Calculated properties

| Crystal | Symmetry | Case | Theory | Empty surface state depth below EC [eV] | Tensile surface stress τ averaged over in-plane directions [N/m] |
|---|---|---|---|---|---|
| Bi2OS2 (40-1) surface | C2/m, #12 | outermost layer half a layer of Bi, subsurface S (out of OS), O (out of OS), half a layer of Bi and S | r²SCAN+rVV10 | 0.18 | -0.1 |